{"compound": "monoclinic C16H12MnN8", "space_group": "C2/c", "method": "r²SCAN+rVV10", "mean atoms-in-molecules (AIM) charge on Mn [e]": 1.58, "mean atoms-in-molecules (AIM) charge on C [e]": 0.57, "mean atoms-in-molecules (AIM) charge on N [e]": -1.44, "mean atoms-in-molecules (AIM) charge on H [e]": 0.07}
{"compound": "orthorhombic BaAu2SiSe4", "space_group": "I222", "method": "DFT-HSE06", "calculated VBM–CBM gap [eV]": 1.36}